In/Ir(111) surface alloy with 0.25 ML In in the top layer was studied in PBEsol (remark: the added element's arrangement is assumed), where its work function φ equals 4.86 eV.
Within harmonic transition-state theory on optB88-vdW//rev-vdW-DF2, the bond scission of adsorbed BBB that gives B2* and B* on ruthenium (10-15) (remark: the same calculation in rev-vdW-DF2 missed its lab check on barriers) is found to have a base-10 logarithm of the forward reaction rate constant in s⁻¹ at 200 °C of 5.9, a base-10 logarithm of the forward reaction rate constant in s⁻¹ at 300 °C of 7.1, a base-10 logarithm of the forward reaction rate constant in s⁻¹ at 400 °C of 7.9 and a log10(k<sub>rev</sub>/s⁻¹) at 300 °C, per site at unit coverages of 8.9.